Relaxed structures from a DFT study of an N vacancy near the interface of SiO2 on the polar faces of Al0.25Ga0.75N

They can include metastable forms and reference structures, such as a clean host or a free molecule. Learned potentials proposed many of the starting structures, and made any amorphous part.

A periodic cell (Al40Ga118H12N149O146Si66, charge +1), relaxed in HSE06:
531
Lattice="11.0371 11.4701 0 -11.9201 11.4701 0 0.8757 -0.6175 24.9292" pbc="T T T"
N 2.296 8.835 0.446
N -2.983 7.175 0.492
N -9.174 8.835 0.459
N -3.421 18.641 0.495
N -6.853 11.06 0.602
N 4.628 11.072 0.595
N -2.075 4.154 0.694
N 3.289 5.706 0.722
N 0.16 6.441 0.71
N -6.055 7.929 0.7
N 5.422 7.927 0.714
N -2.515 15.626 0.701
N 2.855 17.184 0.733
N -0.277 17.913 0.723
N -5.676 16.352 0.753
N 5.799 16.36 0.754
N -1.105 1.129 0.945
N 1.034 3.389 0.861
N -0.725 9.561 0.85
N -3.694 10.318 0.859
N 7.789 10.321 0.86
N -10.034 11.882 0.882
N 1.442 11.883 0.875
N -1.548 12.603 0.941
N -4.694 13.371 0.883
N 6.785 13.373 0.881
N 0.595 14.862 0.862
N -1.162 21.03 0.862
N -7.784 14.16 0.966
N 3.694 14.165 0.96
Ga -1.187 7.71 1.235
Ga -7.381 9.297 1.225
Ga 4.077 9.314 1.173
Ga -1.619 19.179 1.243
Ga -0.325 4.695 1.343
Ga -3.449 5.406 1.254
Al 5.013 6.146 1.35
Ga 1.916 7.027 1.262
Ga -4.257 8.508 1.312
Ga 7.241 8.513 1.28
Al -10.42 10.062 1.287
Al 1.047 10.066 1.278
Ga -8.171 12.312 1.324
Ga 3.301 12.323 1.315
Ga -0.762 16.166 1.349
Ga -3.888 16.873 1.256
Ga 1.485 18.502 1.276
Ga -2.464 2.393 1.413
Ga 2.785 3.964 1.432
Al -1.992 10.854 1.442
Al 9.492 10.854 1.448
Ga -5.126 11.55 1.359
Ga 6.357 11.556 1.355
Ga -2.906 13.86 1.416
Ga 2.348 15.443 1.434
Al 4.58 17.641 1.384
Al 0.595 1.65 1.466
Al 0.152 13.123 1.463
Ga -6.009 14.632 1.511
Ga 5.468 14.641 1.508
N -3.441 5.45 3.244
N 1.973 7.012 3.249
N -1.203 7.721 3.214
N -7.369 9.228 3.227
N 4.095 9.239 3.209
N 1.103 9.983 3.197
N -1.651 19.191 3.227
N 0.663 21.453 3.208
N 0.629 1.644 3.33
N -0.307 4.69 3.288
N 5.002 6.218 3.27
N -4.316 8.485 3.261
N 7.159 8.486 3.261
N -2.032 10.796 3.315
N 9.441 10.79 3.325
N -5.144 11.562 3.31
N 6.341 11.555 3.309
N -8.189 12.327 3.296
N 3.288 12.325 3.288
N 0.189 13.114 3.327
N -0.749 16.162 3.294
N -3.885 16.928 3.252
N 4.567 17.688 3.284
N 1.532 18.484 3.264
N 2.811 4.002 3.368
N -2.944 13.88 3.359
N 8.536 13.875 3.357
N -6.009 14.685 3.424
N 5.471 14.674 3.42
N 2.369 15.467 3.368
Al 5.409 7.994 3.629
Ga 1.03 3.438 3.948
Ga -2.086 4.212 3.926
Al 3.251 5.752 3.908
Ga 0.16 6.481 3.873
Ga -2.964 7.223 3.896
Al -6.052 7.989 3.868
Al 2.37 8.755 3.871
Ga -0.697 9.501 3.861
Ga -3.816 10.275 3.917
Ga 7.662 10.279 3.923
Ga -6.901 11.02 3.923
Ga 4.579 11.034 3.911
Ga -9.965 11.798 3.88
Ga 1.51 11.797 3.875
Ga -1.593 12.594 3.93
Ga 9.886 12.596 3.929
Ga 3.683 14.127 3.95
Ga 0.592 14.906 3.949
Ga -2.524 15.681 3.929
Al -5.594 16.449 3.924
Al 5.882 16.447 3.923
Al 2.824 17.22 3.913
Ga -0.272 17.951 3.877
Ga -3.403 18.69 3.904
Al 1.948 20.229 3.887
Ga -1.13 20.972 3.865
Ga -4.707 13.345 3.973
Ga 6.774 13.347 3.971
Ga -7.796 14.126 3.95
N 3.252 5.777 5.81
N 0.188 6.449 5.847
N -2.951 7.248 5.848
N -6.059 8.027 5.779
N 2.39 8.718 5.789
N -0.696 9.512 5.809
N -9.977 11.812 5.825
N 1.505 11.804 5.821
N 5.888 16.44 5.818
N -5.601 16.485 5.819
N 2.794 17.224 5.814
N 1.967 20.21 5.813
N -1.14 20.982 5.813
N 1.003 3.448 5.878
N -2.034 4.213 5.872
N -3.851 10.314 5.874
N 7.61 10.254 5.893
N -6.876 11.012 5.887
N 4.625 11.004 5.866
N -1.596 12.587 5.865
N 9.878 12.578 5.865
N -4.728 13.324 5.907
N 6.758 13.297 5.905
N -7.801 14.127 5.888
N 3.679 14.109 5.888
N 0.556 14.914 5.879
N -2.483 15.699 5.875
N -0.258 17.925 5.852
N -3.43 18.75 5.866
Al 1.921 6.977 6.423
Ga -2.042 10.782 6.446
Al 1.492 18.453 6.422
Ga 0.623 1.623 6.472
Ga 2.788 3.961 6.458
Al -0.294 4.697 6.453
Ga -3.396 5.466 6.516
Ga 5.01 6.277 6.524
Ga -1.173 7.745 6.459
Ga -4.3 8.51 6.495
Ga 4.191 9.188 6.452
Al -7.33 9.255 6.45
Ga 1.06 10.033 6.457
Ga 9.449 10.783 6.452
Al -5.151 11.562 6.483
Al 6.336 11.551 6.491
Ga -8.216 12.313 6.48
Ga 3.261 12.302 6.48
Ga 0.181 13.091 6.471
Ga -2.934 13.871 6.457
Ga 8.545 13.87 6.458
Ga -6.025 14.667 6.49
Ga 5.461 14.654 6.487
Ga 2.344 15.426 6.455
Al -0.733 16.167 6.455
Ga -3.839 16.941 6.526
Ga 4.575 17.718 6.5
Ga -1.6 19.217 6.464
Ga 0.625 21.504 6.457
Al 7.301 8.537 6.566
N -0.29 4.668 8.335
N 1.937 6.963 8.32
N -0.732 16.138 8.336
N 1.493 18.432 8.323
N 0.655 1.578 8.412
N 2.817 3.926 8.389
N -1.195 7.772 8.404
N 7.143 8.481 8.426
N -7.295 9.233 8.362
N 4.193 9.223 8.413
N -10.407 10.095 8.419
N 1.078 10.09 8.418
N -2.032 10.767 8.38
N 9.444 10.765 8.383
N -5.154 11.581 8.377
N 6.325 11.575 8.381
N 3.24 12.349 8.429
N -8.243 12.359 8.431
N 0.217 13.044 8.412
N -2.936 13.856 8.373
N 8.541 13.854 8.374
N -6.049 14.705 8.439
N 5.43 14.696 8.439
N 2.375 15.388 8.387
N -1.639 19.242 8.406
N -3.438 5.445 8.466
N -6.413 6.246 8.491
N 5.069 6.254 8.502
N -4.339 8.483 8.458
N -3.88 16.916 8.471
Ga 0.122 6.463 8.939
Ga 2.381 8.755 8.927
Al -7.799 14.149 8.939
Al 3.681 14.145 8.936
Ga -0.314 17.931 8.938
Ga 1.947 20.232 8.914
Ga 1.036 3.392 9.034
Ga -2.058 4.167 9.014
Ga 3.275 5.688 9.037
Ga -3.814 10.283 8.997
Ga 7.667 10.294 9.011
Ga -6.911 11.042 9.022
Ga 4.569 11.048 9.037
Al -9.958 11.84 9.046
Al 1.523 11.837 9.048
Ga -1.604 12.57 8.968
Ga 9.875 12.574 8.972
Ga -4.706 13.38 9.019
Ga 6.772 13.384 9.022
Ga 0.597 14.858 9.033
Ga -2.495 15.632 9.017
Ga 2.842 17.154 9.027
Ga -2.96 7.241 9.101
Al -6.05 8.008 9.147
Ga -0.696 9.538 9.075
Al -5.591 16.418 9.142
Al 5.884 16.423 9.132
Ga -3.391 18.702 9.113
Ga -1.132 21.01 9.083
Al 5.441 8.005 9.171
N -7.829 14.197 10.773
N 3.65 14.193 10.77
N 1.924 20.158 10.848
N -2.04 4.104 10.922
N 0.161 6.487 10.859
N 2.363 8.685 10.859
N -3.778 10.292 10.912
N 7.701 10.287 10.918
N -1.615 12.586 10.868
N 9.862 12.584 10.871
N -2.482 15.576 10.924
N -0.28 17.959 10.859
N 0.996 3.308 10.976
N 3.209 5.726 11.013
N -2.938 7.243 11.039
N -6.943 11.023 11.008
N 4.537 11.023 11.017
N -9.923 11.858 10.994
N 1.559 11.857 10.996
N -4.662 13.386 10.965
N 6.817 13.383 10.968
N 0.554 14.778 10.976
N 2.767 17.193 11.007
N -3.381 18.714 11.043
N -6.13 8.079 11.136
N 5.356 8.078 11.146
N -0.645 9.581 11.072
N -5.602 16.402 11.096
N 5.877 16.401 11.092
N -1.084 21.051 11.076
Al 1.877 6.952 11.188
Al 1.441 18.423 11.171
Al 0.553 1.538 11.549
Ga -0.278 4.671 11.519
Ga -2.041 10.833 11.541
Ga 9.442 10.832 11.55
Ga -5.12 11.582 11.511
Ga 6.358 11.584 11.519
Ga -8.113 12.469 11.491
Ga 3.367 12.473 11.505
Al 0.111 13.008 11.549
Al -2.892 13.837 11.543
Al 8.586 13.839 11.545
Ga -0.717 16.142 11.52
Ga 2.752 3.89 11.645
Al -7.53 9.334 11.649
Ga -10.291 10.051 11.575
Ga 1.181 10.052 11.572
Ga -6.096 14.549 11.576
Ga 5.382 14.552 11.571
Ga 2.312 15.362 11.641
Ga -3.313 5.407 11.657
Ga -1.143 7.739 11.734
Ga -4.255 8.543 11.676
Ga 7.227 8.541 11.693
Al 3.946 9.335 11.66
Ga -3.754 16.874 11.661
Ga -1.578 19.208 11.737
Ga 4.978 6.214 11.804
Ga 4.535 17.687 11.794
O -6.847 13.462 13.027
O 4.628 13.456 13.025
O -8.8 9.734 13.103
O 2.693 9.733 13.109
O 0.238 0.941 13.161
H 2.805 3.787 13.168
O -0.206 12.407 13.16
O -2.598 13.603 13.232
O 8.88 13.602 13.233
H 2.366 15.249 13.163
O -0.092 5.148 13.251
H -0.93 7.851 13.252
O -4.982 11.402 13.279
O 6.501 11.398 13.285
O -0.538 16.622 13.252
H -1.383 19.321 13.257
O -2.777 5.251 13.368
O -3.951 8.921 13.442
O -3.223 16.727 13.373
O 7.535 8.92 13.454
O 4.978 6.049 13.626
O 4.534 17.521 13.619
O -2.397 11.041 13.712
O 9.086 11.042 13.713
Si -1.619 12.55 13.941
Si 9.863 12.553 13.943
Si -3.981 10.411 14.028
Si 7.503 10.413 14.036
Si -1.393 5.235 14.184
Si -1.837 16.707 14.186
O 3.269 7.691 14.636
Si -6.717 13.743 14.64
Si 4.759 13.741 14.639
O 2.827 19.165 14.629
Si -8.479 9.275 14.683
Si 3.008 9.272 14.688
O -5.544 14.883 14.776
O 5.935 14.879 14.771
O -7.095 10.046 14.918
O 4.395 10.035 14.926
Si 4.136 6.352 14.966
Si 3.693 17.826 14.959
O -8.191 14.181 15.141
O 3.287 14.183 15.14
O -1.31 3.996 15.211
O 2.997 5.22 15.234
O -1.389 6.545 15.17
O -1.755 15.467 15.211
O 2.554 16.693 15.228
O -1.831 18.017 15.173
O -0.843 1.455 15.476
O -4.56 10.477 15.548
O 5.163 12.481 15.549
O -1.286 12.925 15.473
O 6.925 10.483 15.555
O -6.312 12.483 15.551
O 1.158 3.228 15.684
O 0.715 14.699 15.676
Si 2.689 3.742 15.82
O -9.601 9.543 15.815
O 1.882 9.543 15.816
Si 2.245 15.216 15.815
O -3.73 5.582 15.885
Si -6.105 10.916 15.851
Si 5.378 10.917 15.856
O -4.171 17.052 15.891
Si -0.407 2.946 16.003
Si -0.849 14.416 16
Si -4.801 15.54 16.068
Si 6.677 15.54 16.063
O -6.441 6.572 16.327
O 5.04 6.569 16.334
Si -2.536 6.658 16.284
Si -2.977 18.129 16.288
O -2.841 8.254 16.522
O 8.637 8.254 16.527
O -0.56 9.642 16.646
O -3.782 14.478 16.733
O 7.694 14.479 16.731
O -1.002 21.113 16.652
O -5.993 15.733 17.15
O 5.482 15.736 17.142
Si 0.966 9.385 17.161
Si 0.525 20.857 17.163
O -6.579 10.573 17.348
O 2.974 3.786 17.387
Si -2.007 9.38 17.351
Si 9.472 9.38 17.356
O 4.904 10.576 17.352
O 2.524 15.261 17.383
O -0.859 3.047 17.566
O -2.868 10.729 17.628
O 8.611 10.73 17.634
O -1.297 14.516 17.564
Si 5.585 5.757 17.665
O -2.021 6.165 17.737
Si 5.141 17.23 17.658
O -2.46 17.636 17.741
O 1.079 7.929 17.912
O 0.64 19.402 17.914
Si -2.413 2.96 18.067
Si -2.851 14.427 18.068
O -10.048 10.531 18.234
O 1.43 10.53 18.231
O -4.566 6.27 18.485
O 6.915 6.268 18.492
Si 3.127 4.603 18.747
O 4.384 5.63 18.727
Si 2.684 16.076 18.744
O 3.94 17.102 18.72
O -1.6 8.905 18.848
Si -3.057 5.768 18.917
Si -6.541 11.007 18.904
Si 4.939 11.008 18.908
O -3.042 13.049 18.863
O 8.432 13.052 18.862
Si -3.496 17.235 18.92
O -2.043 20.375 18.854
O 1.824 5.533 18.977
Si -3.445 11.5 18.955
Si 8.034 11.502 18.959
O 1.381 17.005 18.981
O -2.903 4.156 19.059
O -7.425 12.354 19.116
O 4.055 12.355 19.119
O -3.339 15.624 19.061
O -5.015 11.388 19.176
O 6.464 11.386 19.184
Si 1.379 7.057 19.273
Si 0.941 18.532 19.276
O 3.392 3.422 19.805
O -7.026 9.723 19.789
O 4.452 9.722 19.789
Si -10.23 11.087 19.759
Si 1.245 11.089 19.755
O 2.951 14.893 19.799
O 2.108 1.164 19.966
O 2.605 7.801 20.015
O 1.665 12.635 19.961
O 2.167 19.272 20.018
Si -8.331 13.316 20.073
Si 3.145 13.318 20.071
Si -1.523 9.835 20.181
Si 9.956 9.837 20.185
O -0.283 10.858 20.184
O 11.2 10.855 20.189
O -2.577 6.485 20.277
O 0.094 6.886 20.268
O -2.812 10.784 20.265
O 8.67 10.79 20.27
O -3.017 17.953 20.281
O -0.346 18.366 20.27
Si -8.205 9.098 20.714
Si 3.268 9.097 20.708
O -9.329 10.254 20.805
O 2.146 10.254 20.801
Si -1.3 7.12 21.046
Si -1.741 18.594 21.045
O -1.443 8.711 21.319
O -1.894 20.183 21.325
O -7.577 13.358 21.499
O 3.894 13.361 21.5
O -6.127 11.217 22.104
O 5.356 11.227 22.096
O -7.837 8.656 22.242
O 3.637 8.655 22.237
O -1.388 6.46 22.558
Si -6.674 12.63 22.596
Si 4.801 12.638 22.595
O -1.827 17.932 22.557
O 5.364 4.201 23.237
O -5.329 8.637 23.182
O 6.139 8.645 23.208
O 4.919 15.675 23.237
O 0 4.28 23.297
O 2.761 4.708 23.345
O 1.556 7.313 23.258
O -0.441 15.762 23.307
O 1.123 18.784 23.268
O -1.268 1.914 23.4
O -2.695 4.098 23.398
O -4.078 6.256 23.41
O 7.399 6.258 23.413
O -5.483 13.412 23.377
O -1.712 13.395 23.398
O 5.99 13.416 23.381
O -3.134 15.585 23.408
O 2.322 16.172 23.362
O 1.555 0.874 23.53
Si 2.697 8.382 23.545
Ga -5.452 10.375 23.537
Ga 6.034 10.392 23.527
O 1.109 12.35 23.524
O 4.685 6.611 23.563
O -2.744 8.331 23.582
O 8.729 8.323 23.598
O -1.138 10.348 23.647
O 10.35 10.339 23.65
O -3.711 10.908 23.597
O 7.779 10.906 23.591
O 4.238 18.087 23.562
Si 2.271 19.848 23.559
Ga 1.195 5.57 23.68
Si -2.521 6.746 23.68
O -9.454 9.862 23.694
O 2.013 9.866 23.685
O -7.787 12.131 23.745
O 3.691 12.124 23.74
Ga -4.895 15.178 23.723
Ga 6.579 15.19 23.729
Ga 0.764 17.044 23.692
Si -2.959 18.206 23.677
Si -1.266 3.46 23.806
Si 4.209 5.075 23.847
Si -1.705 14.937 23.812
Ga -0.19 0.588 23.889
Si -5.325 7.235 23.853
Si 6.154 7.234 23.854
Ga -0.638 12.063 23.887
Si 3.771 16.551 23.86
Si -2.61 9.854 24.019
Si 8.877 9.852 24.016
Si 2.281 11.417 24.045
Si -9.191 11.414 24.052
H 1.937 2.747 24.766
H 0.091 9.044 24.761
H -3.855 12.722 24.789
H 7.624 12.729 24.786
H 1.499 14.226 24.768
H -0.34 20.511 24.772
H -6.813 13.575 24.882
H 4.668 13.586 24.877
